Simulation summary

The 121Sb nuclear gamma resonance (NGR) spectrum of Ti4GeSbN2 (P-6m2) was studied in r²SCAN, where its Sb isomer shift δ (vs. InSb) equals 0.19 mm/s, its Sb Mössbauer quadrupole coupling constant e²qQ equals 9.36 mm/s, its EFG V_zz (Sb) equals -21.3 ×10²¹ V/m² and its (V_xx − V_yy)/V_zz at the Sb site equals 0.00.

Within r²SCAN, the 121Sb Mössbauer spectrum of Au3Sn3Sb (P21/m) is found to have a Sb isomer shift δ (vs. InSb) of -2.42 mm/s, a Sb Mössbauer quadrupole coupling constant e²qQ of -5.79 mm/s, an EFG V_zz (Sb) of 13.2 ×10²¹ V/m² and a (V_xx − V_yy)/V_zz at the Sb site of 0.59.

The 121Sb nuclear gamma resonance (NGR) spectrum of Y2Rh2Sb (Immm) was studied in r²SCAN, where its Sb isomer shift δ (vs. InSb) equals 2.31 mm/s, its Sb Mössbauer quadrupole coupling constant e²qQ equals -3.95 mm/s, its EFG V_zz (Sb) equals 9.02 ×10²¹ V/m² and its (V_xx − V_yy)/V_zz at the Sb site equals 0.10.

The 121Sb nuclear gamma resonance (NGR) spectrum of SrRhSbO6 (P312) was studied in r²SCAN, where its Sb isomer shift δ (vs. InSb) equals 7.04 mm/s, its Sb Mössbauer quadrupole coupling constant e²qQ equals -2.17 mm/s, its EFG V_zz (Sb) equals 4.96 ×10²¹ V/m² and its (V_xx − V_yy)/V_zz at the Sb site equals 0.00.

The 121Sb nuclear gamma resonance (NGR) spectrum of YAg2SbSe4 (P2/m) was studied in r²SCAN, where its Sb isomer shift δ (vs. InSb) equals -7.63 mm/s, its Sb Mössbauer quadrupole coupling constant e²qQ equals 0.75 mm/s, its EFG V_zz (Sb) equals -1.71 ×10²¹ V/m² and its (V_xx − V_yy)/V_zz at the Sb site equals 0.68.

The 121Sb Mössbauer spectrum of ZnSbAsO6 (P-31c) was studied in r²SCAN, where its Sb isomer shift δ (vs. InSb) equals 7.96 mm/s, its Sb Mössbauer quadrupole coupling constant e²qQ equals -3.12 mm/s, its EFG V_zz (Sb) equals 7.12 ×10²¹ V/m² and its (V_xx − V_yy)/V_zz at the Sb site equals 0.00.

Within r²SCAN, the 121Sb Mössbauer spectrum of Pd3Pt2Sb2 (C2/m) is found to have a Sb isomer shift δ (vs. InSb) of 1.50 mm/s, a Sb Mössbauer quadrupole coupling constant e²qQ of 2.44 mm/s, an EFG V_zz (Sb) of -5.57 ×10²¹ V/m² and a (V_xx − V_yy)/V_zz at the Sb site of 0.38.

The 121Sb nuclear gamma resonance (NGR) spectrum of Ba2SbAs (Cm) was studied in r2SCAN+rVV10, where its Sb isomer shift δ (vs. InSb) equals 0.65 mm/s, its Sb Mössbauer quadrupole coupling constant e²qQ equals -19.28 mm/s, its EFG V_zz (Sb) equals 44.0 ×10²¹ V/m² and its (V_xx − V_yy)/V_zz at the Sb site equals 0.01.